Cd5 Mg1 S2 Te4 (P3m1, no. 156) was studied in GGA-PBEsol, where its ΔEf equals -0.51 eV/atom.
Ir2Ni (P-3m1) was studied in MACE-MPA-0 (machine-learned potential), where its lowest optical-branch frequency at the BZ center (negative for an imaginary mode) equals 89.88 cm^-1.